Computed values

At the r2SCAN+rVV10 level, the reaction Mo(PhEt)2 → Mo(PhEt)* + PhEt (Mo(PhEt)2 = bis(ethylbenzene)molybdenum) on Cl-covered α-cristobalite SiO2(101) (Cl coverage 4.9 nm⁻²) (slab cell with a surface area of 1.63 nm²) shows a lower limit of the transition-state imaginary frequency of 49 cm^-1 and a zero-point energy correction to the transition-state energy relative to the separated reactants of 0.02 eV. According to r2SCAN+rVV10, the reaction Ru(acac)2(CO)2 → Ru(acac)2(CO)* + CO* (Ru(acac)2(CO)2 = bis(acetylacetonato)dicarbonylruthenium) on bare Co(0001) surface (slab cell with a surface area of 1.47 nm²) has a lower limit of the transition-state imaginary frequency of 37 cm^-1. At the r2SCAN+rVV10 level, the reaction O-H* + Hf(MeCp)2Me2 → O-Hf(MeCp)Me2* + MeCpH (Hf(MeCp)2Me2 = dimethylbis(methylcyclopentadienyl)hafnium) on TiN(111) ending in a complete oxygen layer at the would-be nitrogen sites, with every third O atom bonded to H (slab cell with a surface area of 1.62 nm²) (remark: an unconfirmed saddle) shows a lower limit of the transition-state imaginary frequency of 21 cm^-1. At the r2SCAN+rVV10 level, the reaction Si-H* + MoF6 → Si-MoF5* + HF on H/Si0.5Ge0.5(100)-(2×1) (two H per dimer, one on each atom) (slab cell with a surface area of 1.22 nm²) (remark: a structure isn't fully relaxed; one random arrangement of the alloy) shows a lower limit of the transition-state imaginary frequency of 784 cm^-1. At the r2SCAN+rVV10 level, the reaction O-H* + MoO2Cl2 → O-MoOCl2(OH)* on hydroxylated rutile SnO2(110), with 4.7 terminal OH and 4.7 bridging OH per nm² (1.29 nm² cell) (remark: other bonds change too; sensitive to the slab's thickness) shows a lower limit of the transition-state imaginary frequency of 243 cm^-1. At the r2SCAN+rVV10 level, the reaction HfCp(OMe)3 → Hf(C5H5)(OMe)2* + OMe* (HfCp(OMe)3 = (cyclopentadienyl)trimethoxohafnium) on uncovered cubic TaN(100) in a distorted form (slab cell with a surface area of 1.54 nm²) (remark: a structure isn't fully relaxed; the ideal slab's distortion is peculiar to this cell) shows a lower limit of the transition-state imaginary frequency of 80 cm^-1. At the r2SCAN+rVV10 level, the reaction Ru(chd)(CO)2* + H2 → RuH(CO)2(chd·H)* on amorphous MoO3 with 4.1 OH per nm² (a model of molybdenum's native oxide), carrying the product of Ru(chd)(CO)3 → Ru(chd)(CO)2* + CO (1.46 nm² cell) (remark: its electronic state is in doubt; one patch of a glass that a learned potential made; the precursor's own reaction is doubtful) shows a lower limit of the transition-state imaginary frequency of 910 cm^-1. At the r2SCAN+rVV10 level, the reaction C2F3O* + H2 → C2HF3O + H* at a full inhibitor layer of CF3COOH (bound by CF3COOH → C2OF3* + O* + ½ H2; 3.9 per nm²) on bare Mo(110) surface (slab cell with a surface area of 1.54 nm²) shows a lower limit of the transition-state imaginary frequency of 564 cm^-1 and a zero-point energy correction to the transition-state energy relative to the separated reactants of 0.07 eV. According to r2SCAN+rVV10, the reaction Mo(NMe2)3* + H2 → MoH(NMe2)2* + HNMe2 on wurtzite CoO(0001) with 5.7 bridging OH per nm² (a model of cobalt's native oxide), carrying the product of O-H* + Mo(NMe2)4 → O-Mo(NMe2)3* + HNMe2 (slab cell with a surface area of 1.40 nm²) (remark: the precursor's own reaction is doubtful; the reference surface relaxed to a lower form) has a lower limit of the transition-state imaginary frequency of 695 cm^-1 and a zero-point energy correction to the transition-state energy relative to the separated reactants of 0.09 eV. According to r2SCAN+rVV10, the reaction C4H10O3P* + H2O → BuPO3H2 + OH* at a full inhibitor layer of butylphosphonic acid (bound by BuPO3H2 + OH* → PC4H10O3* + H2O; 5.4 per nm²) on amorphous Al2O3 with 7.2 OH per nm² (1.11 nm² cell) (remark: one patch of a glass that a learned potential made; the reference surface relaxed to a lower form; the slab has a lower form) has a lower limit of the transition-state imaginary frequency of 144 cm^-1 and a zero-point energy correction to the transition-state energy relative to the separated reactants of 0.07 eV. At the r2SCAN+rVV10 level, the reaction C4H7O* + H2O → C4H8O + OH* at a full inhibitor layer of butanoic acid (bound by nPrCOOH → C4H7O* + O* + ½ H2; 4.0 per nm²) on bare W(110) surface (slab cell with a surface area of 1.48 nm²) shows a lower limit of the transition-state imaginary frequency of 924 cm^-1 and a zero-point energy correction to the transition-state energy relative to the separated reactants of -0.01 eV. At the r2SCAN+rVV10 level, the reaction RuO4 → RuO3* + O* (opening one of the surface's Si-Si bonds, with one of its O inserted into a bond of the surface) on Si(100)-(2×1), with one Cl on each dimer atom (1.18 nm² cell) (remark: a structure isn't fully relaxed) shows a lower limit of the transition-state imaginary frequency of 119 cm^-1 and a zero-point energy correction to the transition-state energy relative to the separated reactants of 0.02 eV.